Computed values

When cubic SrTiO3 (keeping the BaTiO3 lattice) is calculated with DFT-PBEsol, the wavenumber of the lowest-lying optical phonon at the Brillouin zone centre (negative if imaginary) is -190.3 cm⁻¹.
We ran LAK on hexagonal diamond Si (space group P63/mmc) (+1% biaxial strain parallel to (10-10)) and found that its wavenumber of the lowest-lying optical phonon at the Brillouin zone centre (negative if imaginary) is 138.6 cm⁻¹.
When a freestanding sheet of CoCl2 (uniaxial strain ε_yy = +0.5%, y in-plane and ⊥ shortest lattice vector) is calculated with MACE-MPA-0 (machine-learned potential), the wavenumber of the lowest-lying optical phonon at the Brillouin zone centre (negative if imaginary) is 143.9 cm⁻¹.
When BaZrNi8Sn2 (space group Cmmm) is calculated with MACE-MPA-0 (machine-learned potential), the wavenumber of the lowest-lying optical phonon at the Brillouin zone centre (negative if imaginary) is -43.50 cm⁻¹.